Simulation summary

Within r²SCAN, Zr3FeRh2 in P4/mmm is found to have a Zr 4d projected DOS at the Fermi level (states/eV per Zr atom) of 0.68, a Fe 3d projected DOS at the Fermi level (states/eV per Fe atom) of 0.49 and a Rh 4d projected DOS at the Fermi level (states/eV per Rh atom) of 0.54. Ba2GaN in Pnma, #62 was studied in r2SCAN+rVV10, where its Ba 5d projected DOS at the Fermi level (states/eV per Ba atom) equals 0.34, its Ga 4s projected DOS at the Fermi level (states/eV per Ga atom) equals 0.013, its Ga 4p projected DOS at the Fermi level (states/eV per Ga atom) equals 0.53 and its N 2p projected DOS at the Fermi level (states/eV per N atom) equals 0.15. BaAlGe in P213 was studied in r²SCAN, where its Ba 5d projected DOS at the Fermi level (states/eV per Ba atom) equals 0.15, its Al 3p projected DOS at the Fermi level (states/eV per Al atom) equals 0.21, its Ge 4s projected DOS at the Fermi level (states/eV per Ge atom) equals 0.012 and its Ge 4p projected DOS at the Fermi level (states/eV per Ge atom) equals 0.069. La2Mg4NiRu in Amm2, #38 was studied in r²SCAN, where its La 5d projected DOS at the Fermi level (states/eV per La atom) equals 0.91, its La 4f projected DOS at the Fermi level (states/eV per La atom) equals 0.12, its Ni 3d projected DOS at the Fermi level (states/eV per Ni atom) equals 0.44 and its Ru 4d projected DOS at the Fermi level (states/eV per Ru atom) equals 0.66. Within r²SCAN, V4Ni5 in I4/mmm, #139 is found to have a V 3d projected DOS at the Fermi level (states/eV per V atom) of 1.21 and a Ni 3d projected DOS at the Fermi level (states/eV per Ni atom) of 0.65. LiIrGe in P4/nmm was studied in r²SCAN, where its Ir 5d projected DOS at the Fermi level (states/eV per Ir atom) equals 0.31, its Ge 4s projected DOS at the Fermi level (states/eV per Ge atom) equals 0.028 and its Ge 4p projected DOS at the Fermi level (states/eV per Ge atom) equals 0.25. La2Ir3ZnAl4 in P-4m2, #115 was studied in r²SCAN, where its La 5d projected DOS at the Fermi level (states/eV per La atom) equals 0.93, its La 4f projected DOS at the Fermi level (states/eV per La atom) equals 0.11, its Ir 5d projected DOS at the Fermi level (states/eV per Ir atom) equals 0.58, its Zn 3d projected DOS at the Fermi level (states/eV per Zn atom) equals 0.020 and its Al 3p projected DOS at the Fermi level (states/eV per Al atom) equals 0.59. In3GaBi in P21/m, #11 was studied in r2SCAN+rVV10, where its In 5s projected DOS at the Fermi level (states/eV per In atom) equals 0.11, its In 5p projected DOS at the Fermi level (states/eV per In atom) equals 0.22, its Ga 4s projected DOS at the Fermi level (states/eV per Ga atom) equals 0.072, its Ga 4p projected DOS at the Fermi level (states/eV per Ga atom) equals 0.24, its Bi 6s projected DOS at the Fermi level (states/eV per Bi atom) equals 0.042 and its Bi 6p projected DOS at the Fermi level (states/eV per Bi atom) equals 0.33. Ag2CuIn in I-4m2, #119 was studied in r²SCAN, where its Ag 4d projected DOS at the Fermi level (states/eV per Ag atom) equals 0.047, its Cu 3d projected DOS at the Fermi level (states/eV per Cu atom) equals 0.080, its In 5s projected DOS at the Fermi level (states/eV per In atom) equals 0.097 and its In 5p projected DOS at the Fermi level (states/eV per In atom) equals 0.48. Within r²SCAN, Co8Pd in I4/mmm is found to have a Co 3d projected DOS at the Fermi level (states/eV per Co atom) of 0.62 and a Pd 4d projected DOS at the Fermi level (states/eV per Pd atom) of 0.32. Within r²SCAN, ZrAgZn in P-6m2 is found to have a Zr 4d projected DOS at the Fermi level (states/eV per Zr atom) of 1.08, an Ag 4d projected DOS at the Fermi level (states/eV per Ag atom) of 0.067 and a Zn 3d projected DOS at the Fermi level (states/eV per Zn atom) of 0.014. Pt3In2 in P63/mmc was studied in r²SCAN, where its Pt 5d projected DOS at the Fermi level (states/eV per Pt atom) equals 0.12, its In 5s projected DOS at the Fermi level (states/eV per In atom) equals 0.041 and its In 5p projected DOS at the Fermi level (states/eV per In atom) equals 0.092. MgTa2Pd9 in P4/mmm, #123 was studied in r²SCAN, where its Ta 5d projected DOS at the Fermi level (states/eV per Ta atom) equals 0.57 and its Pd 4d projected DOS at the Fermi level (states/eV per Pd atom) equals 0.066. Y2FeRhGa4 in Amm2, #38 was studied in r²SCAN, where its Y 4d projected DOS at the Fermi level (states/eV per Y atom) equals 0.49, its Fe 3d projected DOS at the Fermi level (states/eV per Fe atom) equals 0.83, its Rh 4d projected DOS at the Fermi level (states/eV per Rh atom) equals 0.39, its Ga 4s projected DOS at the Fermi level (states/eV per Ga atom) equals 0.026 and its Ga 4p projected DOS at the Fermi level (states/eV per Ga atom) equals 0.23. Mg8Ni2In in C2/m was studied in r²SCAN, where its Ni 3d projected DOS at the Fermi level (states/eV per Ni atom) equals 0.30, its In 5s projected DOS at the Fermi level (states/eV per In atom) equals 0.060 and its In 5p projected DOS at the Fermi level (states/eV per In atom) equals 0.58. Within r2SCAN+rVV10, SmYbSe3 in Cmcm is found to have a Sm 5d projected DOS at the Fermi level (states/eV per Sm atom) of 0.017, an Yb 5d projected DOS at the Fermi level (states/eV per Yb atom) of 0.021, an Yb 4f projected DOS at the Fermi level (states/eV per Yb atom) of 1.26 and a Se 4p projected DOS at the Fermi level (states/eV per Se atom) of 0.12.